Simulation summary

compound, case, method, remark, result
reaction Al(CH3CH(CH2)CH3)(acac)* → Al(acac)* + CH3CH(CH2)CH3* on Al/Cu-terminated η2-CuAl(001) (axes b < c < a), acac: acetylacetonate, harmonic transition-state theory on r2SCAN+rVV10//rev-vdW-DF2, "the same calculation in rev-vdW-DF2 missed its lab check on barriers; the barrier may be too low, as DFT didn't follow the whole path; a much lower path may exist", "log10 k_f(200 °C) in s⁻¹ -5.7; log10 k_f(300 °C) in s⁻¹ -2.2; log10 k_f(400 °C) in s⁻¹ 0.2; log10(k_rev/s⁻¹) at 300 °C, per site at unit coverages 3.6"
CH3CH(CH3)OH* → CH3C(CH3)OH* + H* on Cp-precovered Ru(0001) (1.9 Cp/nm²), cell cross-section 1.59 nm^2, r2SCAN+rVV10//rev-vdW-DF2, the same calculation in rev-vdW-DF2 missed its lab check on clean surfaces' barriers; the clean surface's cell may differ in width, "change in apparent activation energy relative to the clean surface, both measured from the gas phase 0.41 eV"
free-standing (001) slab of monoclinic (P21/c) Hf0.5Zr0.5O2 with 6 cation layers, "Hf and Zr in alternate planes, 2×1 cell, bare, doped with 2 Y for Hf and 1 O vacancy per 53 Å² cell, dopants in the outermost cation layer at the face with the lower vacuum level before doping", one-shot HSE06 on r2SCAN+rVV10 orbitals and geometries, the same calculation in r2SCAN+rVV10 missed its lab check, Y seg. energy vs. mid-slab position (favourable when negative) -0.714 eV per Y
"a-SiOCN (11 at.% H, Si40O40N18C10H14 supercell)", "reaction Si-O + HBr → Si-Br + H-O of one molecule with one Si-O bond, at one 1.67 Å bond picked for a low product, with the attacked Si bonded to 3 O and 1 C, and the leaving O to 2 Si at an angle of 153° to the bond, before the molecule comes", r2SCAN+rVV10, the glass is a bond-switching model, net Bader charge of the silicon atom under attack 3.13 e; net atomic charge of the leaving O from Bader analysis -1.63 e
4L GaSe (AbbA/BccB/AbbA/BaaB), "sites labeled bottom to top, uppercase for anions and lowercase for cations", rev-vdW-DF2 with spin-orbit coupling, not checked against measurements, wavefunction weight on layer 1 from the bottom at the conduction band edge E_c 21 %; wavefunction weight on layer 2 from the bottom at the conduction band edge E_c 29 %; wavefunction weight on layer 3 from the bottom at the conduction band edge E_c 29 %; wavefunction weight on layer 4 from the bottom at the conduction band edge E_c 21 %
Ru segregated at the Σ3 (111)[1-10] symmetric tilt grain boundary in fcc Ir, 0.77 nm² per solute atom, RPBE, only its sign in r2SCAN was checked against measurements, "ΔW_sep per solute atom (Rice-Wang), solute at the most stable site of either fracture surface, negative for embrittlement -0.05 eV"
F out-diffusion at Si-terminated NiSi2(111), "least strongly bound atom of the F adlayer (5.9 nm⁻², 3 per cell), from its lowest-energy site within 2.58 Å below the surface to its lowest-energy adsorption site, other adatoms remaining on the surface", rev-vdW-DF2, "not checked against measurements; a whole plane shifted sideways, so it may depend on the slab's size; the saddle leads to a state with another adatom moved", overall activation energy (no ZPE) 0.76 eV; change in the energy barrier on including zero-point energy -0.01 eV; prefactor of the rate constant at 300 °C 3.3e+12 s⁻¹
transition state in the aqueous cleavage of the Ge-Si bond of GeH2(SiH3)-SiH3 (a cluster model of SiGe) by HF, "6 further explicit waters, etchant at 1 mol/L, direct path with no adduct; at this point: Ge-F forms, Ge-Si breaks and H transfer", ωB97M-V/SMD//B3LYP-D4, -, WBI of the Ge–Si bond to the leaving group 0.16; IAO atomic charge at the Ge centre 0.63 e; IAO charge on the leaving Si -0.03 e; Wiberg bond index of the forming Ge–F bond 0.49